DFT results

## PbAl2O4 [Ama2]
Boltzmann equation in r2SCAN results
off-diagonal share of the lattice thermal conductivity at 300 K from r2SCAN Boltzmann transport: 16.73 %
ratio of κ_L in the most conductive direction to that in the least conductive at 300 K (Boltzmann transport, r²SCAN): 1.50
lowest principal lattice thermal conductivity at 300 K from the phonon Boltzmann equation with r2SCAN force constants: 1.83 W/(m K)
r2SCAN average phonon linewidth-to-frequency ratio at 300 K: 2.8 %
r²SCAN-calculated mean κ_ph at 300 K: 2.21 W/(m K)

## chalcopyrite LiGaTe2 [I-42d]
Boltzmann equation in r2SCAN+rVV10 results
off-diagonal share of the lattice thermal conductivity at 300 K from r2SCAN Boltzmann transport: 1.39 %
ratio of κ_L in the most conductive direction to that in the least conductive at 300 K (Boltzmann transport, r²SCAN): 1.36
lowest principal lattice thermal conductivity at 300 K from the phonon Boltzmann equation with r2SCAN force constants: 5.33 W/(m K)
average frequency-normalised phonon linewidth at 300 K (Boltzmann transport, r2SCAN): 1.01 %
average κ_lat (r2SCAN+vdW, 300 K): 5.97 W/(m K)

## BaSiTeO6 [P312]
Boltzmann equation in r2SCAN results
off-diagonal share of the lattice thermal conductivity at 300 K from r2SCAN Boltzmann transport: 1.90 %
ratio of κ_L in the most conductive direction to that in the least conductive at 300 K (Boltzmann transport, r²SCAN): 2.12
lowest principal lattice thermal conductivity at 300 K from the phonon Boltzmann equation with r2SCAN force constants: 4.97 W/(m K)
average frequency-normalised phonon linewidth at 300 K (Boltzmann transport, r2SCAN): 1.02 %
κ_l,avg (300 K, phonon BTE, r2SCAN): 8.68 W/(m K)
mean phonon thermal conductivity κ_ph at 300 K and 20 nm grain size calculated with the r2SCAN functional: 3.73 W/(m K)

## ordered W₀.₇₅Mo₀.₂₅S₂ [P6̄m2, No. 187]
Boltzmann equation in r2SCAN+rVV10 results
off-diagonal share of the lattice thermal conductivity at 300 K from r2SCAN Boltzmann transport: 0.00 %
ratio of κ_L in the most conductive direction to that in the least conductive at 300 K (Boltzmann transport, r²SCAN): 104.97
lowest principal lattice thermal conductivity at 300 K from the phonon Boltzmann equation with r2SCAN force constants: 1.75 W/(m K)
average frequency-normalised phonon linewidth at 300 K (Boltzmann transport, r2SCAN): 0.10 %
average κ_lat (r2SCAN+vdW, 300 K): 123.4 W/(m K)